DFT results

crystal; symmetry; case; method; bulk modulus [GPa]
hexagonal NbCu2; P6/mmm, hexagonal; -; MACE-MPA-0 (machine-learned potential); 181
SnMnCrO6; P312; -; MACE-MPA-0 (machine-learned potential); 173
tetragonal TiAg; P4/mmm, tetragonal; -; rev-vdW-DF2; 120
tetragonal TaWB; P4/mbm, tetragonal; -; MACE-MPA-0 (machine-learned potential); 324
tetragonal BaAuZn2Pb; I4mm, tetragonal; lattice parameters set to BaAuZn2Ge values; r²SCAN; 99
tetragonal LuSbO4; I41/amd, tetragonal; lattice parameters set to LuVO4 values; HSE; 214
rhombohedral MgLu2SiO6; R-3, rhombohedral; -; MACE-MPA-0 (machine-learned potential); 111
hexagonal Cu6InSn; P-6m2, hexagonal; -; r²SCAN; 122
tetragonal La3Ni2S6; I4/mmm, tetragonal; -; GGA-PBEsol; 80
cubic TiIn7; Fm-3m, cubic; -; SevenNet-l3i5 (machine-learned potential); 47
rhombohedral Bi4Te2S; R-3m, rhombohedral; -; r²SCAN+D3(BJ); 33
orthorhombic Fe2PtPdNi4; Pmm2, orthorhombic; -; EAM (force field); 168